Formula & Symmetry & Method & Remark & Result \\
\hline
KScS$_2$ & No. 194 & DFT (r2SCAN) & - & E$_f$ -2.04 eV/atom \\
ZrPd$_2$Cu & No. 139 & DFT (LDA) & doubtful: it includes the strain energy of another functional's geometry & E$_f$ -0.63 eV/atom \\
Sc3Au2Ag & P4/mmm & r2SCAN+rVV10 & - & DOS within ~0.2 eV of E$_F$ 0.641 states/eV per atom \\
CaInVF6 & P312 & BLYP & - & DOS within ~0.2 eV of E$_F$ 0.916 states/eV per atom; spin polarisation near the Fermi level 100 %; maximum atom-resolved spin moment 1.830 μ_B \\